Computed values

At the HSE06 on r2SCAN geometries level, a Ga atom (bonded to 4 O at 1.84 to 1.92 Å) in amorphous In-Ga oxide (In:Ga = 1:5) (defect-free, quenched sample 5) (remark: such values missed their lab check; a learned potential made the glass) shows a ⁷¹Ga quadrupole coupling constant (C_Q) of 21.0 MHz. At the HSE06 on r2SCAN geometries level, a Ga atom (bonded to 6 O at 1.93 to 2.17 Å) in Ga-Zn-O in the amorphous phase (Ga:Zn at. ratio 2:1) (pristine, quenched model 6) (remark: such values missed their lab check; a learned potential made the glass) shows a ⁷¹Ga quadrupole coupling constant (C_Q) of 21.5 MHz. According to r2SCAN, a Ga atom (bonded to 4 O at 1.81 to 1.88 Å) in amorphous phase of In-Ga-Zn-O with 1:2:1 cation stoichiometry (pristine, quenched model 7) (remark: such values missed their lab check; a learned potential made the glass) has a ⁷¹Ga quadrupole coupling constant (C_Q) of 8.7 MHz and a quadrupolar asymmetry of 0.77. At the r2SCAN level, a Ga atom (bonded to 4 O; 3.65 Å from the defect) at an O vacancy holding one H (charge +1; as H on metal; the missing O was bonded to 2 Ga and 1 Zn; nearest metals Ga at 1.8 Å, Zn at 2.1 Å, Ga at 2.8 Å, Zn at 2.9 Å and Ga at 3.2 Å) in amorphous Ga-Zn oxide (Ga:Zn = 1:1) (remark: such values missed their lab check; a learned potential made the glass) shows a ⁷¹Ga quadrupole coupling constant (C_Q) of 12.2 MHz and a quadrupolar asymmetry of 0.86. At the r2SCAN level, a Ga atom (bonded to 4 O at 1.82 to 1.94 Å) in amorphous Ga-Zn oxide (Ga:Zn = 5:1) (defect-free, quenched sample 6) (remark: such values missed their lab check; a learned potential made the glass) shows a ⁷¹Ga quadrupole coupling constant (C_Q) of -23.6 MHz and a quadrupolar asymmetry of 0.66. At the LAK on r2SCAN geometries level, a Ga atom (bonded to 4 O; 3.54 Å from the defect) at an O vacancy holding one H (charge -1; as H on metal; the missing O was bonded to 2 In and 2 Zn; nearest metals Zn at 1.8 Å, Zn at 1.9 Å, In at 2.4 Å, In at 3.1 Å and Zn at 3.5 Å) in amorphous phase of In-Ga-Zn-O with 2:1:3 cation stoichiometry (remark: such values missed their lab check; a learned potential made the glass; the structure isn't a minimum in HSE06; it may ionize in a larger cell; metals trap two of the electrons, and in HSE06 such forms are almost never as stable as charge +1) shows a ⁷¹Ga quadrupole coupling constant (C_Q) of 8.5 MHz. At the r2SCAN level, a Ga atom (bonded to 4 O; 3.18 Å from the defect) at an O vacancy holding two H (charge 0; as two H on metals; the missing O was bonded to 3 Ga; nearest metals Ga at 2.1 Å, Ga at 2.3 Å, Ga at 2.9 Å, Zn at 3.0 Å and Ga at 3.2 Å) in amorphous phase of In-Ga-Zn-O with 1:4:1 cation stoichiometry (remark: such values missed their lab check; a learned potential made the glass; includes a lasting rearrangement of the glass) shows a ⁷¹Ga quadrupole coupling constant (C_Q) of 32.2 MHz and a quadrupolar asymmetry of 0.79. According to LAK on r2SCAN geometries, a Ga atom (bonded to 4 O; 2.78 Å from the defect) at interstitial H (charge -1; as a hydroxyl; nearest metals Ga at 2.6 Å, Ga at 2.6 Å, Ga at 2.8 Å, Ga at 3.4 Å and Zn at 3.4 Å) in amorphous phase of In-Ga-Zn-O with 2:3:1 cation stoichiometry (remark: such values missed their lab check; a learned potential made the glass; it may ionize in a larger cell; metals trap two of the electrons, and in HSE06 such forms are almost never as stable as charge +1) has a ⁷¹Ga quadrupole coupling constant (C_Q) of 15.7 MHz. According to HSE06 on r2SCAN geometries, a Ga atom (bonded to 4 O at 1.81 to 1.90 Å) in amorphous Ga2O3 (a-Ga2O3) (pristine, quenched model 7) (remark: such values missed their lab check; a learned potential made the glass) has a ⁷¹Ga quadrupole coupling constant (C_Q) of 15.9 MHz. According to r2SCAN, a Ga atom (bonded to 4 O at 1.85 to 1.88 Å) (the higher in coupling of 2 such) in In-Ga-O in the amorphous phase (In:Ga at. ratio 1:2) (pristine, quenched model 3) (remark: such values missed their lab check; a learned potential made the glass) has a ⁷¹Ga quadrupole coupling constant (C_Q) of 16.7 MHz and a quadrupolar asymmetry of 0.41. According to HSE06 on r2SCAN geometries, a Ga atom (bonded to 5 O; 3.19 Å from the defect) at interstitial H (charge -1; as a hydroxyl; nearest metals In at 2.4 Å, In at 2.5 Å, In at 2.5 Å, In at 2.9 Å and Ga at 3.2 Å) in In-Ga-O in the amorphous phase (In:Ga at. ratio 2:1) (remark: such values missed their lab check; a learned potential made the glass; it may ionize in a larger cell; metals trap two of the electrons, and in HSE06 such forms are almost never as stable as charge +1; includes a lasting rearrangement of the glass) has a ⁷¹Ga quadrupole coupling constant (C_Q) of -14.0 MHz. At the LAK on r2SCAN geometries level, a Ga atom (bonded to 4 O; 3.54 Å from the defect) at an O vacancy holding one H (charge +1; as H on metal; the missing O was bonded to 1 In, 1 Ga and 1 Zn; nearest metals Ga at 1.9 Å, Zn at 1.9 Å, In at 2.2 Å, Ga at 3.5 Å and Ga at 3.5 Å) in a-InGaZnO4 model prepared by cooling at 3 K/ps (remark: such values missed their lab check; a learned potential made the glass) shows a ⁷¹Ga quadrupole coupling constant (C_Q) of 14.5 MHz. According to r2SCAN, a Ga atom (bonded to 4 O at 1.83 to 1.89 Å) (the higher in coupling of 2 such) in amorphous In-Ga oxide (In:Ga = 1:1) (defect-free, quenched sample 8) (remark: such values missed their lab check; a learned potential made the glass) has a ⁷¹Ga quadrupole coupling constant (C_Q) of -14.2 MHz and a quadrupolar asymmetry of 0.46. According to r2SCAN, a Ga atom (bonded to 4 O at 1.77 to 1.91 Å) in Ga-Zn-O in the amorphous phase (Ga:Zn at. ratio 1:2) (pristine, quenched model 5) (remark: such values missed their lab check; a learned potential made the glass) has a ⁷¹Ga quadrupole coupling constant (C_Q) of -21.1 MHz and a quadrupolar asymmetry of 0.85. At the r2SCAN level, a Ga atom (bonded to 4 O; 3.37 Å from the defect) at interstitial H (charge -1; as H on metal; nearest metals In at 1.9 Å, In at 1.9 Å, Zn at 2.3 Å, In at 2.7 Å and Ga at 3.3 Å) in amorphous phase of In-Ga-Zn-O with 3:2:1 cation stoichiometry (remark: such values missed their lab check; a learned potential made the glass; usually not the lowest form at this charge) shows a ⁷¹Ga quadrupole coupling constant (C_Q) of 19.9 MHz and a quadrupolar asymmetry of 0.49. At the r2SCAN level, a Ga atom (bonded to 4 O at 1.80 to 1.89 Å) (the 3rd highest in coupling of 3 such) in amorphous phase of In-Ga-Zn-O with 1:1:2 cation stoichiometry (pristine, quenched model 8) (remark: such values missed their lab check; a learned potential made the glass) shows a ⁷¹Ga quadrupole coupling constant (C_Q) of -19.1 MHz and a quadrupolar asymmetry of 0.29. At the LAK on r2SCAN geometries level, a Ga atom (bonded to 4 O; 2.90 Å from the defect) at an O vacancy holding one H (charge +1; as H on metal; the missing O was bonded to 4 In; nearest metals In at 2.2 Å, In at 2.4 Å, In at 2.6 Å, In at 2.7 Å and Ga at 2.9 Å) in In-Ga-O in the amorphous phase (In:Ga at. ratio 3:1) (remark: such values missed their lab check; a learned potential made the glass) shows a ⁷¹Ga quadrupole coupling constant (C_Q) of 21.4 MHz. According to LAK on r2SCAN geometries, a Ga atom (neighbours O at 1.82, 1.83, 1.84 and 1.98 Å; nearest metal Ga at 3.11 Å; 2.52 Å from the defect) at interstitial H (charge +1; as a hydroxyl; nearest metals Zn at 2.4 Å, Ga at 2.5 Å, In at 2.6 Å, In at 2.8 Å and In at 2.9 Å) in amorphous phase of In-Ga-Zn-O with 4:1:1 cation stoichiometry (remark: such values missed their lab check; a learned potential made the glass) has a ⁷¹Ga quadrupole coupling constant (C_Q) of 27.7 MHz and a quadrupolar asymmetry of 0.33.